First-principles data

Hf2NbMn3 (R-3m) / DFT (PBEsol) / density of states within about 0.2 eV of the Fermi level 0.934 states/eV per atom / spin polarisation near the Fermi level 30.76 % / shear modulus (Hill average) 55.94 GPa / Young's modulus (Hill average) 152.4 GPa / elastic constant C11 254.6 GPa / elastic constant C12 136.9 GPa